We ran vdW-DF2 on atomic Br adsorbed on bare CoSi2(111), ending in a Si-Co-Si trilayer (coverage 0.91 per nm²) and found that its min. d(Br–Si), adsorbate Br to surface Si is 2.46 Å.